Relaxed structures from a DFT study of interstitial H near the interface of Al2O3 on Al0.25Ga0.75N(0001)

They can include metastable forms and reference structures, such as a clean host or a free molecule. Learned potentials proposed many of the starting structures, and made any amorphous part.

A periodic cell (Al71Ga56H5N75O79, charge -1), relaxed in HSE06:
286
Lattice="11.4785 0 0 -0.4415 11.47 0 -0.3357 -0.4538 23.5157" pbc="T T T"
N 3.539 0.899 0.035
N 8.809 2.42 0.087
N 2.516 4.001 0.126
N 10.956 4.811 0.13
N 7.839 5.467 0.077
N 0.798 10.105 0.08
N 6.505 0.028 0.211
N 0.39 1.679 0.219
N 4.703 6.302 0.214
N 6.92 8.561 0.194
N 1.724 7.084 0.298
N 10.033 7.854 0.341
N 3.922 9.311 0.267
N 9.076 10.959 0.359
Al 5.329 1.478 0.739
Ga 2.22 2.169 0.734
Ga 10.501 3.005 0.74
Ga 7.337 3.629 0.694
Ga 4.31 4.471 0.75
Ga 1.219 5.257 0.819
Ga 9.555 5.998 0.814
Ga 6.546 6.736 0.785
Ga 2.577 10.646 0.769
Ga 10.928 11.351 0.82
Al 8.151 0.81 0.887
Al 3.474 7.57 0.861
Ga 0.349 8.364 0.862
Ga 8.653 9.12 0.905
Al 5.652 9.793 0.86
H 6.907 1.947 1.387
N 5.128 1.373 2.726
N 2.143 2.167 2.716
N 10.508 2.968 2.708
N 7.402 3.766 2.73
N 4.316 4.481 2.721
N 6.516 6.801 2.748
N 2.541 10.661 2.735
N 8.251 0.655 2.8
N 1.236 5.299 2.773
N 9.612 6.017 2.775
N 3.392 7.553 2.75
N 0.389 8.305 2.806
N 8.72 9.084 2.827
N 5.651 9.885 2.754
N 10.946 11.367 2.767
Al 6.494 0.186 3.344
Ga 8.716 2.47 3.345
Ga 5.645 3.176 3.315
Ga 2.551 3.969 3.344
Al 3.422 0.923 3.353
Ga 0.353 1.698 3.353
Ga 10.94 4.741 3.38
Ga 7.831 5.516 3.374
Ga 4.751 6.273 3.35
Al 1.676 7.041 3.382
Ga 10.063 7.806 3.383
Ga 6.946 8.58 3.407
Ga 3.862 9.365 3.35
Ga 0.802 10.114 3.401
Ga 9.159 10.885 3.397
N 6.515 0.173 5.256
N 3.389 0.891 5.278
N 0.306 1.72 5.321
N 8.779 2.474 5.322
N 5.639 3.212 5.289
N 2.541 3.973 5.305
N 10.923 4.704 5.348
N 7.81 5.551 5.335
N 4.791 6.31 5.317
N 1.661 7.032 5.285
N 10.033 7.835 5.343
N 3.834 9.383 5.309
N 6.984 8.561 5.366
N 0.821 10.123 5.354
N 9.173 10.831 5.363
Ga 8.283 0.677 5.918
Ga 5.168 1.426 5.896
Ga 2.088 2.19 5.948
Al 10.497 2.954 5.946
Ga 7.412 3.732 5.912
Ga 4.318 4.502 5.891
Ga 1.219 5.248 5.948
Ga 9.604 6.025 5.926
Al 6.526 6.806 5.915
Ga 3.427 7.578 5.915
Ga 0.343 8.325 5.938
Al 8.732 9.082 5.934
Ga 5.628 9.866 5.916
Al 2.545 10.627 5.931
Ga 11.386 -0.084 5.963
N 4.267 4.494 7.838
N 6.529 6.806 7.807
N 8.751 9.095 7.836
N 2.565 10.604 7.835
N -0.057 -0.052 7.928
N 8.283 0.704 7.888
N 5.156 1.444 7.857
N 2.055 2.227 7.932
N 10.497 2.903 7.864
N 7.435 3.699 7.875
N 1.25 5.224 7.932
N 9.618 6.01 7.872
N 3.431 7.62 7.874
N 0.347 8.313 7.893
N 5.583 9.874 7.869
Ga 5.625 3.233 8.437
Ga 4.755 6.295 8.416
Ga 6.959 8.617 8.44
Ga 6.499 0.192 8.499
Ga 3.393 0.92 8.509
Al 0.328 1.688 8.545
Al 8.746 2.448 8.457
Al 2.571 3.968 8.48
Ga 10.906 4.715 8.505
Ga 7.839 5.521 8.466
Ga 1.678 7.051 8.506
Ga 10.057 7.791 8.507
Al 3.855 9.376 8.471
Ga 0.807 10.093 8.538
Ga 9.193 10.885 8.497
N 8.775 2.471 10.344
N 4.768 6.277 10.339
N 5.601 3.27 10.378
N 2.651 3.979 10.394
N 7.81 5.536 10.419
N 6.938 8.699 10.377
N 3.854 9.414 10.37
N 9.215 10.882 10.448
N 6.459 0.207 10.466
N 3.365 0.891 10.483
N 0.302 1.681 10.5
N 10.874 4.697 10.479
N 1.694 7.027 10.484
N 10.062 7.758 10.457
N 0.851 10.042 10.506
Ga 7.402 3.715 10.917
Ga 1.233 5.199 10.89
Ga 5.121 1.514 11.028
Al 10.455 2.931 11.044
Al 4.382 4.56 10.989
Ga 6.504 6.867 10.96
Ga 3.496 7.597 10.971
Ga 8.748 9.106 11.001
Al 5.593 9.909 10.988
Ga 8.281 0.688 11.053
Ga 2.083 2.23 11.068
Ga 0.34 8.253 11.147
Al 2.553 10.601 11.113
Ga -0.06 -0.186 11.183
Ga 9.537 6.008 11.173
H 8.321 0.715 12.593
O 1.156 4.989 12.72
O 6.608 7.349 12.724
O 5.335 9.911 12.73
O 4.733 2.021 12.849
O 7.329 3.363 12.751
O 4.733 4.758 12.758
O 3.887 7.483 12.772
O 9.076 8.957 12.822
O 10.401 2.975 12.87
O 2.594 10.788 12.911
O 1.877 2.429 12.991
O 9.006 6.109 13.009
O -0.238 10.723 12.989
O 0.24 7.87 13.05
Al 5.688 3.378 13.635
Al 8.167 7.645 13.559
Al 0.507 3.563 13.669
Al 5.332 8.296 13.696
Al 8.75 2.847 13.752
Al 4 6.044 13.797
Al 0.836 6.367 13.788
Al 4.168 10.736 13.839
Al 10.581 9.191 13.949
Al 3.323 2.16 13.991
Al 1.139 11.154 14.192
O 8.689 1.275 14.62
O -0.367 5.343 14.59
O 2.416 6.169 14.641
O 5.542 0.405 14.821
Al 9.332 5.702 14.803
O 6.975 8.562 14.751
O 4.158 3.516 14.859
O 5.112 6.782 14.911
O 4.255 9.306 14.867
O 3.099 0.686 15
O 9.021 3.953 15.05
O 9.601 7.601 14.985
O 0.44 0.8 15.059
O 6.698 2.908 15.087
O 0.749 9.648 15.122
O 9.482 10.195 15.113
Al 10.169 0.448 15.258
Al 7.047 1.081 15.441
O 0.85 3.349 15.398
O 7.522 5.849 15.532
Al 8.016 9.539 15.84
Al 6.517 7.239 16.01
Al 7.499 4.137 16.192
Al -0.113 4.741 16.328
Al 4.514 0.756 16.371
Al 2.364 6.351 16.413
O 7.273 11.005 16.402
Al 0.553 1.928 16.56
Al 4.355 3.853 16.606
Al 4.036 9.03 16.559
O 2.52 8.102 16.716
O 10.31 1.289 16.772
O 9.751 5.691 16.806
O 0.743 6.153 16.842
Al 0.993 9.106 16.773
Al 9.651 7.471 16.913
O 6.159 1.328 17.04
O 7.99 8.166 16.971
O 3.822 2.262 17.163
O 5.934 4.412 17.245
O 5.315 7.947 17.22
O 3.268 5.114 17.279
O 10.808 8.781 17.294
O 3.961 10.657 17.296
O -0.203 3.412 17.547
O 8.5 3.705 17.664
Al 7.171 0.275 17.933
O 1.494 1.316 17.991
Al 9.616 2.387 17.951
O 1.56 9.8 18.359
O 8.495 1.102 18.636
Al 9.084 5.248 18.559
O 9.727 7.12 18.847
Al 3.292 2.247 18.861
Al 5.061 7.59 18.946
Al 10.283 9.217 18.971
Al 1.53 -0.081 19.102
Al 5.891 4.565 19.081
O 5.907 10.698 19.092
O 2.101 3.6 19.203
Al 2.921 5.226 19.249
O 3.732 8.732 19.25
O 8.681 10.014 19.181
Al 4.083 10.566 19.223
O -0.629 10.925 19.187
Al 0.274 3.375 19.337
O 4.634 5.93 19.286
O 3.399 0.515 19.449
O 1.678 6.571 19.351
O 10.552 2.07 19.479
O 4.785 3.212 19.544
O 10.658 4.862 19.469
Al 1.935 8.373 19.535
Al 9.847 0.389 19.56
O 7.537 5.136 19.563
Al -0.191 6.582 19.696
Al 7.119 9.595 19.729
O 6.487 8.011 19.808
O 0.108 8.432 19.958
O 1.587 -0.344 21.024
O 6.737 2.069 21.196
O 0.54 3.55 21.215
O 3.042 5.04 21.177
O 3.967 10.522 21.183
O 9.278 0.519 21.268
O 2.035 8.59 21.35
O 3.359 2.194 21.378
Al 5.227 2.883 21.444
O 5.795 4.728 21.386
O 8.954 3.802 21.45
Al 7.593 5.049 21.53
O 10.804 6.299 21.456
O 7.247 9.658 21.492
Al 3.181 0.376 21.583
O 8.018 6.846 21.609
O 4.809 7.568 21.597
O 10.014 9.215 21.639
Al 0.464 9.532 21.647
Al 8.358 2.065 21.747
Al 10.595 4.483 21.741
Al 2.23 3.556 21.76
Al 6.619 7.985 21.768
Al 4.459 5.822 21.865
Al 3.654 8.924 21.922
Al 9.62 7.474 22.031
Al 8.728 10.416 22.061
H 0.043 1.197 22.716
H 5.739 10.96 22.711
H 1.361 6.654 22.795
N 5.192 2.785 23.452

A periodic cell (Al142Ga112H9N150O158, charge +1), relaxed in HSE06:
571
Lattice="11.037 11.47 0 -11.92 11.47 0 -0.3357 -0.4538 23.5157" pbc="T T T"
N -8.434 12.354 0.013
N 3.047 12.356 0.018
N 5.13 14.65 0.045
N 2.529 3.999 0.117
N -0.53 4.791 0.117
N -3.637 5.49 0.07
N 0.798 10.088 0.066
N 2.08 15.469 0.117
N -0.983 16.262 0.107
N -4.08 16.979 0.074
N 0.351 21.565 0.061
N 0.36 1.685 0.211
N 4.702 6.299 0.209
N -4.557 8.583 0.188
N 6.914 8.594 0.191
N -0.083 13.146 0.202
N -3.192 13.862 0.161
N 8.28 13.868 0.158
N 4.264 17.761 0.205
N 1.733 7.08 0.287
N -1.44 7.842 0.326
N -7.535 9.331 0.252
N 3.944 9.333 0.253
N -2.369 10.922 0.329
N 9.111 10.925 0.332
N -5.384 11.606 0.333
N 6.09 11.635 0.323
N 1.285 18.553 0.279
N -1.887 19.321 0.322
N -6.317 14.627 0.464
Al 4.728 12.93 0.731
Ga -9.742 13.647 0.744
Ga 1.742 13.649 0.726
Ga -4.445 15.226 0.742
Ga 6.901 15.187 0.691
Ga -1.009 3.005 0.759
Ga 4.241 4.542 0.821
Ga 1.205 5.259 0.811
Ga -1.913 5.999 0.81
Ga -4.943 6.755 0.781
Ga -8.928 10.61 0.76
Ga 2.561 10.627 0.761
Ga -0.525 11.335 0.811
Al -6.775 12.805 0.787
Ga -1.425 14.469 0.754
Ga 3.871 15.934 0.766
Ga 0.773 16.724 0.799
Ga -2.339 17.485 0.811
Ga -5.385 18.244 0.799
Al 3.039 19.041 0.846
Ga -0.97 22.812 0.815
Al 3.476 7.592 0.855
Ga 0.349 8.353 0.858
Ga -2.814 9.088 0.901
Ga 8.661 9.099 0.903
Al -5.813 9.807 0.873
Al 5.659 9.841 0.866
Al -3.637 12.179 0.9
Al 7.836 12.191 0.887
Ga -0.093 19.824 0.85
H -6.281 14.611 1.477
N -0.968 2.97 2.711
N -4.962 6.795 2.736
N 6.515 6.797 2.749
N 3.394 7.561 2.74
N -8.935 10.668 2.721
N 2.545 10.668 2.722
N -6.756 12.843 2.73
N 4.723 12.864 2.675
N -9.767 13.639 2.713
N 1.706 13.639 2.701
N -1.409 14.437 2.708
N -4.518 15.197 2.741
N 6.95 15.195 2.69
N 3.866 15.96 2.726
N 2.95 19.03 2.733
N 4.307 4.494 2.777
N 1.236 5.299 2.762
N -1.872 6.012 2.764
N 0.388 8.305 2.797
N -2.759 9.088 2.818
N 8.718 9.09 2.818
N -5.823 9.883 2.757
N 5.653 9.891 2.751
N -0.536 11.369 2.753
N 10.943 11.371 2.755
N -3.685 12.151 2.775
N 7.794 12.152 2.764
N 0.789 16.772 2.753
N -2.314 17.485 2.765
N -0.056 19.778 2.791
Al 6.055 11.655 3.342
Al 2.996 12.402 3.338
Ga 5.19 14.664 3.321
Ga 2.101 15.446 3.344
Ga 0.356 1.697 3.362
Ga 2.534 3.975 3.375
Ga -0.538 4.746 3.386
Ga -3.653 5.5 3.36
Ga 4.746 6.295 3.382
Al 1.676 7.045 3.381
Ga -1.415 7.803 3.387
Ga -4.528 8.569 3.411
Ga 6.947 8.584 3.413
Ga -7.618 9.362 3.353
Ga 3.862 9.371 3.354
Ga 0.805 10.115 3.401
Ga -2.317 10.884 3.401
Ga 9.156 10.891 3.397
Al -5.416 11.636 3.369
Al -8.492 12.391 3.367
Ga -0.078 13.165 3.358
Ga -3.178 13.937 3.382
Ga 8.286 13.945 3.357
Ga -6.285 14.663 3.441
Ga -0.975 16.216 3.384
Ga -4.087 16.983 3.385
Ga 4.305 17.752 3.352
Al 1.234 18.513 3.373
Ga -1.856 19.279 3.386
Ga 0.359 21.583 3.401
N 6.077 11.648 5.242
N 0.309 1.721 5.318
N -2.699 2.475 5.315
N 2.538 3.974 5.319
N -0.555 4.706 5.344
N -3.67 5.542 5.312
N -6.687 6.313 5.309
N 4.792 6.317 5.331
N 1.662 7.033 5.279
N -1.446 7.836 5.336
N -7.643 9.386 5.302
N 3.836 9.388 5.302
N -10.657 10.125 5.345
N 0.823 10.126 5.346
N 9.169 10.838 5.347
N -5.398 11.643 5.262
N -8.522 12.365 5.276
N 2.96 12.367 5.255
N -0.131 13.19 5.315
N -3.136 13.941 5.334
N -6.278 14.682 5.347
N 5.2 14.684 5.279
N 2.099 15.446 5.296
N -0.996 16.175 5.342
N -4.11 17.017 5.331
N 1.22 18.504 5.271
N -1.888 19.308 5.335
N -4.491 8.558 5.36
N 6.985 8.563 5.361
N -2.307 10.836 5.351
Ga -4.068 3.732 5.918
Ga 4.306 4.516 5.921
Ga -1.879 6.025 5.925
Al -4.951 6.802 5.912
Al 6.529 6.811 5.925
Ga -8.053 7.578 5.915
Ga 3.422 7.587 5.926
Ga 0.344 8.327 5.941
Al -2.745 9.082 5.936
Al 8.732 9.086 5.934
Ga -5.849 9.859 5.923
Ga 5.629 9.871 5.918
Al -8.933 10.625 5.934
Al 2.548 10.633 5.927
Ga -3.632 12.144 5.941
Ga 7.841 12.15 5.927
Ga -6.75 12.88 5.93
Ga 4.731 12.899 5.901
Ga 1.655 13.662 5.946
Ga -4.491 15.207 5.946
Ga 3.875 15.975 5.89
Ga -2.312 17.498 5.93
Ga -0.096 19.795 5.938
Ga -0.094 -0.083 5.965
Ga 2.088 2.189 5.962
Al -0.979 2.957 5.95
Ga 1.214 5.255 5.961
Ga -0.531 11.388 5.967
Al -1.412 14.426 5.955
Ga 0.78 16.722 5.95
N -4.946 6.805 7.799
N 6.534 6.81 7.808
N -2.725 9.098 7.831
N 8.752 9.1 7.829
N -8.913 10.604 7.83
N 2.566 10.609 7.827
N 3.828 15.966 7.831
N -0.059 -0.051 7.921
N 2.056 2.227 7.934
N -0.981 2.905 7.86
N -4.042 3.7 7.87
N 4.267 4.499 7.851
N 1.249 5.227 7.934
N -1.862 6.012 7.865
N -8.046 7.62 7.867
N 3.43 7.625 7.874
N 0.347 8.316 7.888
N -5.893 9.873 7.867
N 5.584 9.878 7.864
N -0.498 11.419 7.923
N -3.633 12.174 7.895
N 7.842 12.176 7.884
N -6.761 12.911 7.871
N 4.718 12.916 7.852
N 1.618 13.698 7.923
N -1.417 14.376 7.864
N -4.477 15.172 7.888
N 0.811 16.696 7.925
N -2.299 17.483 7.868
N -0.093 19.785 7.884
Ga -6.721 6.297 8.415
Ga 4.757 6.305 8.421
Ga -4.516 8.615 8.441
Ga 6.961 8.623 8.443
Ga -6.292 14.705 8.445
Ga 5.185 14.706 8.44
Al 0.326 1.688 8.547
Al -2.732 2.449 8.46
Al 2.568 3.971 8.488
Ga -0.575 4.718 8.508
Ga -3.639 5.522 8.469
Ga 1.677 7.055 8.512
Ga -1.421 7.793 8.508
Al -7.622 9.374 8.47
Al 3.856 9.382 8.472
Ga -10.672 10.093 8.536
Ga 0.81 10.095 8.539
Ga -2.281 10.884 8.506
Ga 9.193 10.887 8.501
Ga -5.416 11.657 8.511
Ga 6.059 11.664 8.502
Ga -8.528 12.388 8.517
Ga 2.955 12.393 8.511
Al -0.107 13.159 8.545
Al -3.165 13.918 8.468
Al 2.132 15.44 8.479
Ga -1.009 16.19 8.507
Ga -4.076 16.999 8.475
Ga 1.239 18.523 8.507
Ga -1.861 19.267 8.506
N -2.703 2.472 10.343
N -6.708 6.278 10.335
N 4.769 6.284 10.336
N -3.136 13.941 10.347
N 2.651 3.981 10.396
N -3.667 5.537 10.417
N -4.537 8.697 10.375
N 6.939 8.701 10.376
N -7.623 9.411 10.364
N 3.854 9.416 10.368
N 9.214 10.885 10.448
N -6.313 14.74 10.378
N 5.163 14.741 10.376
N 2.213 15.451 10.39
N -4.107 17.011 10.419
N 0.302 1.681 10.496
N -0.603 4.699 10.478
N 1.694 7.029 10.485
N -1.416 7.76 10.454
N -10.63 10.044 10.499
N 0.852 10.045 10.504
N -2.26 10.884 10.452
N -5.454 11.674 10.469
N 6.021 11.678 10.463
N -8.552 12.36 10.482
N 2.929 12.363 10.48
N -0.132 13.152 10.495
N -1.04 16.172 10.476
N 1.254 18.499 10.48
N -1.856 19.235 10.451
Ga -4.073 3.717 10.917
Ga 1.233 5.201 10.892
Ga -4.51 15.189 10.911
Ga 0.797 16.671 10.891
Al -1.023 2.933 11.042
Al 4.386 4.564 10.979
Ga -4.973 6.866 10.96
Ga 6.504 6.869 10.959
Ga -7.981 7.596 10.972
Ga 3.495 7.601 10.972
Ga -2.729 9.108 11.001
Ga 8.748 9.109 11
Al -5.884 9.905 10.987
Al 5.594 9.911 10.987
Ga -6.793 12.981 11.02
Ga 4.684 12.985 11.027
Al -1.454 14.405 11.039
Al 3.943 16.032 10.987
Ga 2.083 2.228 11.061
Ga 0.34 8.257 11.146
Al -8.926 10.596 11.102
Al 2.554 10.604 11.112
Ga -3.633 12.159 11.059
Ga 7.84 12.16 11.056
Ga 1.648 13.701 11.066
Ga -0.099 19.727 11.143
Ga -1.941 6.012 11.172
Ga -11.98 11.284 11.182
Ga -0.497 11.288 11.186
Ga -2.376 17.486 11.164
H -3.593 12.194 12.599
H 7.877 12.191 12.596
O 1.152 4.992 12.722
O -4.874 7.349 12.725
O 6.599 7.348 12.724
O -6.149 9.901 12.725
O 5.332 9.91 12.727
O -4.573 14.839 12.742
O -7.167 16.24 12.737
O 0.725 16.46 12.722
O -7.6 7.476 12.774
O 3.878 7.48 12.774
O -2.403 8.962 12.824
O -7.174 13.49 12.836
O 4.303 13.49 12.848
O 6.896 14.841 12.75
O 4.295 16.229 12.755
O -2.852 20.428 12.822
O -1.073 2.979 12.869
O -8.893 10.77 12.895
O 2.592 10.793 12.909
O -1.5 14.448 12.864
O 1.876 2.426 12.984
O -2.473 6.116 13.008
O 0.238 7.879 13.049
O -0.238 10.734 12.994
O 1.442 13.897 12.992
O -2.904 17.594 12.995
O -0.198 19.345 13.044
O -0.687 22.19 12.989
Al -3.316 7.651 13.556
Al -6.221 14.857 13.603
Al 5.254 14.854 13.627
Al -3.766 19.116 13.553
Al 0.513 3.559 13.656
Al -6.153 8.292 13.691
Al 5.321 8.296 13.689
Al -3.147 14.317 13.73
Al 0.083 15.029 13.665
Al -2.722 2.854 13.751
Al 3.999 6.036 13.791
Al 0.837 6.375 13.783
Al -7.321 10.731 13.822
Al 4.167 10.739 13.832
Al 3.557 17.508 13.8
Al 0.408 17.846 13.78
Al -0.897 9.199 13.943
Al -1.347 20.651 13.945
Al -8.589 13.626 13.963
Al 2.892 13.628 13.984
Al -10.338 11.139 14.175
Al 1.143 11.156 14.194
O -0.365 5.372 14.605
O 2.413 6.171 14.646
O -3.215 12.758 14.622
O 8.255 12.75 14.621
O -0.794 16.837 14.6
O 6.97 8.569 14.749
O 1.974 17.64 14.656
Al -2.147 5.71 14.793
O -4.508 8.563 14.753
O -6.353 11.86 14.794
O 5.108 11.87 14.818
O -7.774 15.014 14.804
Al -2.568 17.188 14.768
O -6.37 6.781 14.915
O 5.106 6.778 14.912
O -7.235 9.307 14.864
O 4.244 9.308 14.862
O 3.717 14.991 14.852
O -1.889 7.604 14.993
O -8.798 12.135 14.959
O 2.665 12.156 14.996
O -2.88 15.434 15.027
O -2.3 19.081 14.982
O 0.448 0.795 15.058
O -2.446 3.958 15.054
O 0.751 9.649 15.127
O -1.993 10.196 15.116
O 9.482 10.192 15.116
O 0.004 12.268 15.08
O -5.224 14.383 15.068
O 6.262 14.382 15.083
O 0.312 21.116 15.127
Al 9.729 11.911 15.249
Al -1.747 11.916 15.265
O 0.835 3.354 15.392
Al -4.862 12.559 15.418
Al 6.609 12.556 15.433
O 0.396 14.822 15.404
O -3.953 5.852 15.54
O -4.37 17.347 15.48
Al -3.462 9.54 15.833
Al 8.009 9.545 15.837
Al -4.964 7.241 16.006
Al 6.517 7.241 15.99
Al -4.392 15.628 16.125
Al -3.972 4.139 16.185
Al -0.123 4.745 16.327
Al -7.383 12.202 16.311
Al -0.558 16.212 16.326
Al 2.359 6.349 16.413
O -4.195 11.013 16.396
O 7.277 11.013 16.409
Al 4.077 12.224 16.355
Al 1.916 17.812 16.426
Al 0.533 1.934 16.526
Al -7.45 9.021 16.549
Al 4.029 9.033 16.549
Al -7.562 15.335 16.535
Al 0.103 13.401 16.564
Al 3.915 15.323 16.594
O -8.965 8.096 16.739
O 2.516 8.099 16.735
O -1.165 1.282 16.773
O -1.727 5.695 16.828
Al 0.987 9.111 16.776
O -1.617 12.753 16.789
O -2.173 17.166 16.817
Al 0.551 20.579 16.773
O 0.753 6.125 16.886
Al -1.838 7.475 16.91
O 0.303 17.602 16.887
Al -2.266 18.947 16.892
O -3.493 8.179 16.983
O -5.769 12.801 17.019
O 5.715 12.807 17.033
O -8.113 13.726 17.035
O -3.925 19.64 16.97
O 3.374 13.73 17.143
O -5.982 15.955 17.118
O -6.169 7.947 17.222
O 5.318 7.958 17.214
O 5.493 15.88 17.237
O 3.273 5.099 17.275
O -0.673 8.775 17.308
O -7.532 10.661 17.288
O 3.953 10.661 17.299
O 2.831 16.579 17.296
O -1.107 20.247 17.308
O -0.198 3.406 17.551
O -0.662 14.886 17.555
O -3.448 15.185 17.649
O -2.979 3.703 17.67
Al -1.863 2.382 17.95
Al -4.756 11.75 17.912
Al 6.725 11.76 17.928
Al -2.324 13.864 17.949
O -10.396 12.778 17.969
O 1.054 12.807 18.016
O -9.907 9.81 18.368
O 1.558 9.808 18.365
Al -2.838 16.724 18.544
Al -2.402 5.248 18.561
O 8.052 12.575 18.649
Al -8.815 13.646 18.628
O -3.456 12.589 18.654
Al 2.818 13.707 18.82
O -1.757 7.115 18.871
Al -6.416 7.585 18.943
Al 5.064 7.614 18.935
Al -6.018 16.106 18.897
O -2.194 18.589 18.866
Al -1.206 9.212 18.981
Al -1.651 20.668 18.98
O -5.585 10.714 19.08
O 5.899 10.716 19.091
Al -10.41 11.369 19.116
Al 1.07 11.386 19.109
Al 5.443 16.016 19.057
O 2.1 3.572 19.194
Al 2.932 5.214 19.209
O -2.807 10.027 19.217
O 8.679 10.02 19.224
Al -7.405 10.575 19.196
Al 4.077 10.578 19.212
O -0.645 10.928 19.2
O 1.655 15.064 19.223
Al 2.482 16.689 19.247
O -1.079 22.389 19.191
Al 0.262 3.379 19.34
O 4.657 5.942 19.266
O -7.74 8.736 19.265
O 3.735 8.741 19.267
O -7.115 14.727 19.328
Al -0.173 14.826 19.334
O 4.203 17.393 19.308
O 1.688 6.558 19.358
O 1.238 18.033 19.368
O -0.909 2.055 19.477
O -0.839 4.843 19.503
Al 1.939 8.367 19.526
O -8.524 12.036 19.464
O 2.948 11.996 19.474
O -1.389 13.539 19.483
O 4.336 14.668 19.537
O -1.296 16.307 19.508
Al 1.501 19.834 19.529
O -3.953 5.116 19.579
Al -2.094 11.867 19.562
Al 9.399 11.86 19.569
O -4.419 16.605 19.552
Al -0.186 6.576 19.693
Al -4.383 9.609 19.726
Al 7.101 9.619 19.737
Al -0.629 18.041 19.696
O -4.994 8.018 19.81
O 6.481 8.03 19.816
O 0.114 8.427 19.958
O -0.325 19.901 19.961
O -10.323 11.146 21.02
O 1.138 11.12 21.024
Al -6.72 14.362 21.016
O 3.061 5.025 21.14
O 0.565 3.535 21.218
O -7.498 10.541 21.176
O 3.977 10.528 21.192
O 6.267 13.48 21.228
O 0.088 14.993 21.218
O 2.594 16.508 21.177
O -9.434 8.604 21.345
O 2.042 8.581 21.347
O -2.681 12.001 21.288
O 8.842 11.999 21.294
O -5.293 13.472 21.31
O 2.954 13.671 21.43
Al 4.774 14.328 21.423
O 5.344 16.151 21.426
O -2.543 3.764 21.479
Al -3.895 5.04 21.516
O -0.666 6.285 21.46
O -4.261 9.674 21.499
O 7.227 9.676 21.507
Al -8.709 11.864 21.541
O -8.392 13.72 21.464
O -3.032 15.226 21.469
O -6.166 16.09 21.45
Al -4.363 16.508 21.505
O -1.127 17.753 21.456
O -3.468 6.839 21.607
O 4.814 7.543 21.603
O -6.665 7.56 21.602
O -1.469 9.197 21.622
Al 0.469 9.516 21.63
Al 2.735 11.844 21.55
O -3.928 18.3 21.606
O -1.908 20.665 21.622
Al 0.029 20.995 21.627
Al 2.262 3.559 21.748
Al -0.886 4.464 21.717
Al 1.785 15.024 21.746
Al -1.354 15.927 21.696
Al -4.862 7.986 21.755
Al 6.611 7.995 21.76
Al -3.635 13.502 21.781
Al 7.882 13.51 21.779
Al 4.46 5.802 21.857
Al -7.81 8.929 21.897
Al 3.662 8.92 21.9
Al 4.018 17.282 21.852
Al -1.858 7.456 22.014
Al -2.747 10.392 22.024
Al 8.741 10.396 22.029
Al -2.311 18.927 22.01
H 0.019 1.21 22.707
H -0.422 12.672 22.698
H 1.362 6.656 22.784
H -5.699 11.139 22.825
H 5.782 11.162 22.815
H 0.921 18.122 22.776
